DFT results

With DFT-r2SCAN, we obtain for BaCd [Pm-3m] a formation energy of -0.35 eV/atom. With r2SCAN+U, we obtain for Cr2Nb2O11 [R-3m] a formation energy of -2.23 eV/atom. With DFT-r2SCAN, we obtain for LaPd5 [P6/mmm] a formation energy of -0.59 eV/atom. With r2SCAN+rVV10, we obtain for NbSe4 [P-1] a formation energy of -0.61 eV/atom. With DFT-r2SCAN, we obtain for CuAsTe [Pnma] a formation energy of -0.07 eV/atom. With DFT-r2SCAN, we obtain for Ho5SiSe5 [C2/m] a formation energy of -1.97 eV/atom. Calculations on AsHS2 [Pna21] with DFT-PBEsol yield a formation energy of -0.17 eV/atom. Calculations on La4Cu2F [I4/mmm] with DFT-r2SCAN yield a formation energy of -0.83 eV/atom. Calculations on HgCd4S5 [R3m] with DFT-r2SCAN yield a formation energy of -0.69 eV/atom. With DFT-r2SCAN, we obtain for HfMn3Pd12 [Im-3m] a formation energy of -0.49 eV/atom. Calculations on DyRhSi [Pnma] with DFT-r2SCAN yield a formation energy of -1.12 eV/atom. With r2SCAN+rVV10, we obtain for half-Heusler ScPtSb [F-43m] a formation energy of -1.29 eV/atom. Calculations on BaSm5Al3Si9ON20 [P1] with DFT-HSE06 yield a formation energy of -1.48 eV/atom. With DFT-r2SCAN, we obtain for NaDyO2 [I41/amd] a formation energy of -3.07 eV/atom. With DFT-HSE06, we obtain for Mg5CdS6 [P31m] a formation energy of -1.44 eV/atom. Calculations on CaBi2O6 [P-31m] with DFT-HSE06 yield a formation energy of -1.29 eV/atom. With DFT-r2SCAN, we obtain for Co3B [I-4] a formation energy of -0.10 eV/atom. With DFT-r2SCAN, we obtain for Zr4Ga5 [I4/mmm] a formation energy of -0.55 eV/atom. With DFT-r2SCAN, we obtain for Zr4NbN4 [I4/m] a formation energy of -1.68 eV/atom. Calculations on MnFeSi2 [P21] with DFT-r2SCAN yield a formation energy of -0.29 eV/atom. With r2SCAN+U, we obtain for Li4Ni3Ti3Nb2O16 [Cm] a formation energy of -2.60 eV/atom. Calculations on Ni4SnGe3 [Imm2] with DFT-r2SCAN yield a formation energy of -0.22 eV/atom. Calculations on hafnium lead carbide MAX phase with DFT-r2SCAN yield a formation energy of -0.72 eV/atom. Calculations on K2Ta15O32 [P-1] with DFT-r2SCAN yield a formation energy of -2.92 eV/atom. Calculations on SrCa3O4 [Cmmm] with DFT-r2SCAN yield a formation energy of -3.13 eV/atom. Calculations on Zn3BeTe4 [I-42m] with r2SCAN0 yield a formation energy of -0.65 eV/atom. Calculations on rhombohedral samarium with rev-vdW-DF2 yield a formation energy of 0.00 eV/atom. With r2SCAN+rVV10, we obtain for I-Cu2WS4 [I-42m] a formation energy of -0.52 eV/atom. With r2SCAN+rVV10, we obtain for BaGa12O19 [P63/mmc] a formation energy of -2.24 eV/atom. With DFT-r2SCAN, we obtain for La2Pd2O7 [Fd-3m] a formation energy of -2.02 eV/atom. Calculations on Zn2Al2S5 [P21] with r2SCANh yield a formation energy of -1.18 eV/atom. With DFT-r2SCAN, we obtain for Sc2InAl [P4/mmm] a formation energy of -0.51 eV/atom.